DFT results

vdW-DF-cx run on Mo3SeS5 [Cm], sheet, 1 layer (remark: doubtful) finished: E_vac − E_CBM = 4.01 eV